Simulation summary

Formula & Case & Method & Remark & Result \\
\hline
Si on Ta's site in amorphous Ta39Al14N47 & mean over sites & PBEsol on r2SCAN geometries & not checked against measurements; a learned potential made the glass; some hops don't start from their lowest state; only 2 sites gave a value; sites were chosen for an easy hop of the host's atom & binding energy to a neighboring Ta vacancy (positive = attractive) 0.17 eV; vacancy-hop activation energy relative to Ta self-diffusion (migration barrier difference minus binding energy) -0.61 eV \\
Zn atom occupying an Ta site in amorphous TaB$_{2}$ & sample mean, one value per site & r2SCAN & not checked against measurements; a learned potential made the glass; only 2 sites gave a value; sites were chosen for an easy hop of the host's atom & binding energy to a neighboring Ta vacancy (positive = attractive) 0.16 eV \\
Pd atom occupying an Ta site in amorphous Ta$_{39}$Al$_{14}$N$_{47}$ & sample mean, one value per site & PBEsol on r2SCAN geometries & not checked against measurements; a learned potential made the glass; some hops differ from the host atom's; some hops don't start from their lowest state; sites were chosen for an easy hop of the host's atom & binding energy to a neighboring Ta vacancy (positive = attractive) -0.59 eV; vacancy-hop activation energy relative to Ta self-diffusion (migration barrier difference minus binding energy) -0.41 eV \\
P atom occupying an Ta site in amorphous Ta$_{4}$N$_{5}$ & sample mean, one value per site & RPBE on r2SCAN geometries & not checked against measurements; a learned potential made the glass; only 1 site gave a value; sites were chosen for an easy hop of the host's atom & binding energy to a neighboring Ta vacancy (positive = attractive) -0.12 eV; vacancy-hop activation energy relative to Ta self-diffusion (migration barrier difference minus binding energy) 0.41 eV \\
Re on Ta's site in amorphous Ta50Si20N30 & mean over sites & r2SCAN & not checked against measurements; a learned potential made the glass; only 2 sites gave a value; sites were chosen for an easy hop of the host's atom & binding energy to a neighboring Ta vacancy (positive = attractive) -0.12 eV; vacancy-hop activation energy relative to Ta self-diffusion (migration barrier difference minus binding energy) -0.29 eV \\
In atom occupying an Ta site in amorphous TaB$_{2}$ & sample mean, one value per site & PBEsol on r2SCAN geometries & not checked against measurements; a learned potential made the glass; sites were chosen for an easy hop of the host's atom & binding energy to a neighboring Ta vacancy (positive = attractive) 0.48 eV \\
Sb on Ta's site in amorphous Ta75Si25 & mean over sites & RPBE on r2SCAN geometries & not checked against measurements; a learned potential made the glass; only 2 sites gave a value; sites were chosen for an easy hop of the host's atom & binding energy to a neighboring Ta vacancy (positive = attractive) 0.33 eV \\
Sb on Ta's site in amorphous Ta4N & mean over sites & PBEsol on r2SCAN geometries & not checked against measurements; a learned potential made the glass; some hops differ from the host atom's; only 2 sites gave a value; sites were chosen for an easy hop of the host's atom & binding energy to a neighboring Ta vacancy (positive = attractive) 0.23 eV \\
Zr atom occupying an Ta site in amorphous Ta$_{4}$N & sample mean, one value per site & PBEsol on r2SCAN geometries & not checked against measurements; a learned potential made the glass; only 2 sites gave a value; sites were chosen for an easy hop of the host's atom & binding energy to a neighboring Ta vacancy (positive = attractive) 0.45 eV \\
Y on Ta's site in amorphous Ta39Al14N47 & mean over sites & RPBE on r2SCAN geometries & not checked against measurements; a learned potential made the glass; some hops don't start from their lowest state; sites were chosen for an easy hop of the host's atom & binding energy to a neighboring Ta vacancy (positive = attractive) 0.30 eV; ΔE‡ for the hop into a neighboring Ta vacancy 0.79 eV; vacancy-hop activation energy relative to Ta self-diffusion (migration barrier difference minus binding energy) -1.19 eV \\
Sb atom occupying an Ta site in amorphous Ta$_{50}$N$_{32}$O$_{18}$ & sample mean, one value per site & RPBE on r2SCAN geometries & not checked against measurements; a learned potential made the glass; some hops differ from the host atom's; sites were chosen for an easy hop of the host's atom & binding energy to a neighboring Ta vacancy (positive = attractive) 0.04 eV \\